{"compound": "Au2MgSc", "space_group": "P4/mmm", "method": "r2SCAN", "density of states within about 0.2 eV of the Fermi energy [states/eV per atom]": 0.448, "⟨vF⟩ [10⁵ m/s]": 7.711, "ħω_p (directional average) [eV]": 6.577, "intraband plasma energy for polarisation parallel to the basal plane [eV]": 6.349, "intraband plasma frequency ωp (E ∥ c) [eV]": 7.012, "orientation-averaged ρλ product [10⁻¹⁶ Ω m²]": 9.583}
{"compound": "Mg5Sn2Ti", "space_group": "C222", "method": "PBEsol+SOC", "net magnetization [μB per atom]": 0.14}
{"compound": "Si5GeSn4", "space_group": "I-4m2", "system": "at 8 GPa", "method": "r2SCAN", "remark": "without LO-TO splitting", "highest optical phonon frequency at Γ [cm⁻¹]": 404}
{"compound": "C4GeSi3Ta2", "space_group": "I-4m2", "method": "TM", "calculated band-gap energy [eV]": 0.00}